Computed values

VHf3NbC5, (010) film, about 9 Å thick (on the ordered crystal's own axes), with Ti for the outermost Nb by PBEsol → mean NN distance 2.169 Å, vertical height h between the lowest and highest atoms 6.874 Å, substituent–host nearest-neighbor distance in the film 2.101 Å
MnFe2Ni3 (#123), point defect Au_Ni (site 4 of 4), 8.33% Au substitution by PBEsol → unit cell dimension a 2.487 Å, unit-cell parameter c 21.45 Å, mean distance between the dopant and its 12 nearest neighbours 2.586 Å, ΔV_atom/V_atom 3.788 %
Zn4S3Te(11-20) surface (#160), 7.8-Å-thick slab by HSE06 → valence band maximum below the vacuum level 6.05 eV
Ba5Sr2Au2(11-20) surface (#164), 6.7-Å-thick slab by HSE06 → work function Φ 2.45 eV
PtSSe (#164), two-dimensional crystal, 2 monolayers by LDA (remark: doubtful) → E_vac − E_CBM 5.53 eV
NiCu8Ga6 (R-3) by LDA → DOS near EF (about ±0.4 eV) 0.313 states/eV per atom
PdPtGe (#129) by PBEsol (remark: without LO-TO splitting) → highest-frequency Γ mode without LO–TO splitting 283 cm⁻¹
La4Pt (I4/m), neutral La vacancy, 25-atom cell by r2SCAN+SOC → DOS near EF (about ±0.4 eV) 1.236 states/eV per atom
K2H6CoP2O8 (#12) by r²SCAN → unit cell dimension a 12.58 Å, lattice parameter b 5.304 Å, unit-cell parameter c 7.320 Å
Ta4Mo5 (#139) by PBEsol → DOS near EF (about ±0.4 eV) 0.670 states/eV per atom
Y3PdZn3Si2 (P31m), neutral Zn-on-Si antisite, 27-atom cell by r²SCAN → DOS near EF (about ±0.4 eV) 0.430 states/eV per atom
Ag5Hg4P8Cl5 (#12), neutral point defect V_P (next to 1 Ag, 2 Hg and 1 P), cell size N_atoms = 44 by HSE06 (remark: doubtful: a missing or small moment may come from starting with too little spin, or none) → theoretical max. energy gap near EF 0.703 eV, theoretical energy gap between occupied and unoccupied states 0.000 eV
NbMo3S4Se4 (Pmm2), neutral Se-on-Mo antisite (site 1 of 3), 24-atom cell by rev-vdW-DF2 → DOS near EF (about ±0.4 eV) 0.469 states/eV per atom
BaCaZn(110) surface (#129), 10.9-Å-thick slab by HSEsol → work function Φ 2.57 eV
Ti2O3 (#71), point defect P_O (site 1 of 2), 1 out of 27 by r2SCAN+D3(BJ) → DOS near EF (about ±0.4 eV) 0.516 states/eV per atom
1T-Li2NiO2(0001) surface, 14.8-Å-thick slab by HSE06 → mean NN distance 1.935 Å, slab thickness between the outermost nuclei 13.62 Å, smallest interatomic separation 1.879 Å